First-principles data

bare Ru(0001) surface, F atom (bonded to W; F-W 1.88 Å) of intact adsorbed WF6, coverage 0.99 per nm² by PBEsol ΔSCF on r2SCAN+rVV10 geometries (remark: its lab check passed, but had no case like this) => binding energy of the F 1s photoemission line (zero at the Fermi level, calibrated using one measured line) 683.46 eV
bare W(110), reaction [C4H10O3P]H* + MoCl5 → [C4H10O3P]MoCl4* + HCl at a full inhibitor layer of butylphosphonic acid (bound by BuPO3H2 → PC4H10O3* + ½ H2; 5.4 per nm²), 1.48 nm² cell by optB88-vdW//r2SCAN+rVV10 (remark: not checked against measurements) => ΔE_r for non-interacting reactants going to non-interacting products 0.53 eV
PtAl in P2_13, freestanding nanowire (growth direction [100], diameter 0.95 nm), 24 atoms per repeat, as Al12Pt12, 300 K, current along the wire by r2SCAN (remark: not checked against measurements; very sensitive to the Fermi level) => Sharvin conductance 2.88 G₀, area-specific ballistic conductance G_bal/A 0.312 ×10¹⁵ S/m², ballistic G/A as a fraction of the bulk value 1.54, σ/σ_bulk in the constant relaxation time approximation with τ = τ_bulk 0.699
transition state of the gas-phase ligand exchange SiH3N(CH3)2 + Al(C2H5)3 → SiH3CH2CH3 + Al(N(CH3)2)(C2H5)2, singlet path by ωB97X-D3(BJ) => r_Al–N (forming bond) 1.90 Å, forming-bond Al-N Mayer BO 0.66
wurtzite GaN, Mn dopant on a Ga site (MnGa), charge 0, spin 2, about C3v symmetry, nucleus: N with 4 Ga at 1.94 to 1.95 Å, 4.92 Å from the atom with the most spin, mean of 6 alike by HSE06 => p-projected spin magnetization within the atom's PAW sphere 0.003 electrons
InGaZnO4 (amorphous, quench rate = 270 K/ps), In atom (bonded to 5 O and 1 H; to 5 O without the defect; 2.06 Å from the defect) at interstitial H (charge -1; as H on metal; nearest metals Zn at 1.6 Å, In at 2.1 Å, Ga at 2.3 Å, Ga at 2.9 Å and Ga at 3.0 Å) by HSE06 on r2SCAN geometries (remark: such values missed their lab check, which had only other elements; a learned potential made the glass; usually not the lowest form at this charge; the sign means little, as η is near 1) => ¹¹⁵In quadrupole coupling C_Q (eQV_zz/h) 131 MHz
the gas-phase dissociative ionization e⁻ + SiH(OMe)3 → SiH(OMe)2 + OCH3⁺ (rearranged) + 2 e⁻ by B2GP-PLYP-D3(BJ)//ωB97X-D3(BJ) (remark: not checked against measurements) => thermochemical threshold at 0 K 12.36 eV
amorphous SiO2 with 4.1 OH per nm², reaction O-H* + MoCl5 → O-MoCl4* + HCl at a full inhibitor layer of (tert-butyl)(dimethylamino)dimethylsilane (bound by SiMe2(tBu)(NMe2) + H* → SiC6H15* + C2H7N; 2.1 per nm²), 1.45 nm² cell by optB88-vdW//r2SCAN+rVV10 (remark: not checked against measurements; one patch of a glass that a learned potential made; the slab has a lower form) => saddle-point energy relative to the isolated reactants 0.53 eV, activation barrier from the adsorbed state 1.48 eV, ΔE_TS, inhibited minus uninhibited surface, each at its best site 1.15 eV, energy change of reaction from isolated reactants to adsorbed products 0.23 eV, ΔE_r for non-interacting reactants going to non-interacting products -0.17 eV
a-HfO2 with a surface OH coverage of 6.7 per nm², tetrakis(tert-butoxo)hafnium adsorbed on a full inhibitor layer of aniline (bound by aniline + OH* → C6H6N* + H2O; 4.2 per nm²), less one molecule per cell,, 1.19 nm² cell, gas at 10 Pa by transition-state theory on ωB97M-V//r2SCAN+rVV10 (remark: not checked against measurements; crowded by its periodic images; one patch of a glass that a learned potential made; with estimated vibrations) => log10 of the equilibrium site occupancy (fraction of sites) by the intact molecule at 250 °C, neglecting reactions -4.4
beta-Si3N4 in P6_3/m, Er dopant on a Si site (ErSi) by r2SCAN with HSE06 band edges (remark: such peaks were too low in GaN; this method missed its lab check on levels) => peak photon energy emitted if electron capture by the 0 charge state is radiative 2.80 eV
bare TiN(100) versus amorphous SiO2 with 4.1 OH per nm², initial uptake of bis(cyclopentadienyl)ruthenium after the inhibitor butylphosphonic acid (100 Pa; a layer with a one-molecule gap in each cell wherever it stays), precursor at 10 Pa by transition-state theory on r2SCAN+rVV10 (no better than guessing on published processes) (remark: this method missed its lab check on sticking probabilities; first steps on ideal surfaces, not a film's selectivity; one patch of a glass that a learned potential made; the slab has a lower form; this approach missed its lab check on selectivity; uptake on TiN(100) may be too low) => log₁₀(r(TiN(100))/r(SiO2)), T = 150 °C -10.3, log₁₀(r(TiN(100))/r(SiO2)), T = 250 °C -8.1, log₁₀(r(TiN(100))/r(SiO2)), T = 350 °C -6.6
a-Al2O3 with a surface OH coverage of 7.2 per nm², bis(ethylbenzene)molybdenum adsorbed on a full inhibitor layer of ethanol (bound by EtOH + OH* → C2H5O* + H2O; 5.4 per nm²), less one molecule per cell,, 1.11 nm² cell, gas at 10 Pa by transition-state theory on r2SCAN+rVV10 (remark: not checked against measurements; crowded by its periodic images; one patch of a glass that a learned potential made; the slab has a lower form; with estimated vibrations) => log10 of the equilibrium site occupancy (fraction of sites) by the intact molecule at 250 °C, neglecting reactions -6.2
aqueous Ga–As oxidation reaction between Br2 and the Ga(OH)2(H2O)–AsH2 molecular cluster model of GaAs, 3 further explicit waters, etchant at 1 mol/L, multistep oxidation by ωB97M-V/C-PCM//B3LYP-D4 (remark: this method missed its lab check; no saddle was found, so a constrained structure stands in for it; in ωB97M-V/SMD it lies below a neighboring minimum, so is no barrier from that side; includes the metal's uptake of water; the metal may hold too few waters) => Gibbs free energy of TS2 (As–Br bond formation) relative to the separated reactants at 25 °C -127.4 kJ mol⁻¹
amorphous In-Ga-Zn oxide (In:Ga:Zn = 4:2:3), In atom (bonded to 6 O; 2.65 Å from the defect) at an O vacancy holding one H (charge -1; as H on metal; the missing O was bonded to 1 In, 1 Ga and 1 Zn; nearest metals Ga at 1.4 Å, In at 1.8 Å, Zn at 2.2 Å, In at 3.2 Å and Zn at 3.3 Å) by LAK on r2SCAN geometries (remark: such values missed their lab check, which had only other elements; a learned potential made the glass; it may ionize in a larger cell; metals trap two of the electrons, and in HSE06 such forms are almost never as stable as charge +1) => ¹¹⁵In quadrupole coupling C_Q (eQV_zz/h) -133 MHz
splitting of CH2NC* into CH2* and CN* on the CoSi2(111) surface with silicon as the outermost layer by harmonic transition-state theory on optB88-vdW//rev-vdW-DF2 (remark: the same calculation in rev-vdW-DF2 missed its lab check on barriers) => lg(k_fwd/s⁻¹) at 200 °C 3.4, lg(k_fwd/s⁻¹) at 300 °C 5.2, lg(k_fwd/s⁻¹) at 400 °C 6.5, log10 of the site-normalized backward rate constant in s⁻¹ at unit coverages, 300 °C 2.8
*SiIOH → *SiOH + *I on Mo3Si(110) (Si-terminated) by r2SCAN+rVV10//rev-vdW-DF2 (remark: the same calculation in rev-vdW-DF2 missed its lab check) => transition-state energy relative to the adsorbed reactant 0.17 eV